First-principles data

Formula & Space group & System & Method & Remark & Result \\
\hline
Sc$_2$Si$_4$O$_{11}$ & P$\bar{1}$ & uniaxially strained by +0.8% along [100] & r2SCAN+D3(BJ) & - & energy difference ΔE with respect to the unstrained lattice 0.320 meV/atom; σ (uniaxial, tension positive) 1.084 GPa \\
barium zinc arsenide BaZn$_2$As$_2$ & P$\bar{3}$m1 & biaxial ε$_∥$ = +2%, (0001) plane & optB88-vdW & - & energy difference ΔE with respect to the unstrained lattice 5.426 meV/atom; avg. in-plane stress (+ = tension) 1.769 GPa \\
MoRu$_2$ intermetallic & C2/m & uniaxially strained by +2% along [100] & PET-OMat-S (machine-learned potential) & - & energy difference ΔE with respect to the unstrained lattice 5.501 meV/atom; σ (uniaxial, tension positive) 5.976 GPa \\
Ca$_2$Au$_5$Al$_2$ intermetallic & P4/mmm & +1% (100) biaxial strain, out-of-plane dimension fixed & DFT (PBEsol) & - & energy difference ΔE with respect to the unstrained lattice 2.290 meV/atom; avg. in-plane stress (+ = tension) 1.856 GPa \\
Ti$_6$CSe$_2$ & C2/m & biaxial ε$_∥$ = -2.4%, (001) plane & SevenNet-l3i5 (machine-learned potential) & - & energy difference ΔE with respect to the unstrained lattice 9.563 meV/atom; avg. in-plane stress (+ = tension) -4.221 GPa \\
Rb$_2$SbSeCl$_5$ & I4mm & [110], [001] shear strain component = +1.12% & r2SCAN meta-GGA & - & energy difference ΔE with respect to the unstrained lattice 0.100 meV/atom; shear stress σ$_s$ 0.097 GPa \\
LuAgSi & P-62m & +2.25% shear strain between [1-100] and [11-20] & MACE-MPA-0 (machine-learned potential) & - & energy difference ΔE with respect to the unstrained lattice 1.698 meV/atom; shear stress σ$_s$ 1.263 GPa \\
Pd6Cu2B & Fm-3m & +2% biaxial strain in the (001) plane & r2SCAN meta-GGA & doubtful & energy difference ΔE with respect to the unstrained lattice 3.901 meV/atom \\
Al$_2$PAs & R3m & biaxial ε$_∥$ = -2.4%, (10$\bar{1}$0) plane & r2SCAN meta-GGA & - & energy difference ΔE with respect to the unstrained lattice 13.87 meV/atom; avg. in-plane stress (+ = tension) -4.333 GPa \\
Sc$_4$As$_2$Se$_3$ & C2/m & uniaxially strained by +1.5% along [010] & DFT (PBEsol) & - & energy difference ΔE with respect to the unstrained lattice 1.343 meV/atom; σ (uniaxial, tension positive) 1.379 GPa \\
SrAg2SeTe & P3m1 & +1.5% biaxial strain in the (10-10) plane & DFT (PBEsol) & - & energy difference ΔE with respect to the unstrained lattice 2.786 meV/atom; avg. in-plane stress (+ = tension) 1.136 GPa \\
Fe$_2$PdMn$_6$ intermetallic & C2/m & biaxial ε$_∥$ = +0.8%, (001) plane & MACE-MPA-0 (machine-learned potential) & not the ground state & energy difference ΔE with respect to the unstrained lattice 0.964 meV/atom; avg. in-plane stress (+ = tension) 1.575 GPa \\
Ba2La2Cu2Se3S3 & Pm & +4.5% biaxial strain in the (001) plane & r2SCAN meta-GGA & - & energy difference ΔE with respect to the unstrained lattice 30.30 meV/atom; avg. in-plane stress (+ = tension) 3.516 GPa \\
yttrium nickel aluminum silicide Y$_2$Ni$_4$AlSi$_3$ & P$\bar{4}$m2 & biaxial ε$_∥$ = +0.8%, (001) plane & DFT (PBEsol) & - & energy difference ΔE with respect to the unstrained lattice 0.991 meV/atom; avg. in-plane stress (+ = tension) 1.447 GPa \\
Mg$_3$Y$_4$Ga intermetallic & P4/mmm & biaxial ε$_∥$ = +3%, (001) plane & PET-OMat-S (machine-learned potential) & - & energy difference ΔE with respect to the unstrained lattice 7.311 meV/atom; avg. in-plane stress (+ = tension) 1.535 GPa \\
strontium tin oxide Sr$_2$SnO$_4$ & P4$_2$/ncm & biaxial ε$_∥$ = +1.2%, (001) plane & r2SCAN meta-GGA & - & energy difference ΔE with respect to the unstrained lattice 2.247 meV/atom; avg. in-plane stress (+ = tension) 2.175 GPa \\